CCSD(T)//ωB97X-D3(BJ) predicts that the gas-phase dissociation SiMe2(OiPr) → SiMe(OiPr) + CH3 (remark: not checked against measurements) has a bond dissociation energy at 0 K of 2.15 eV.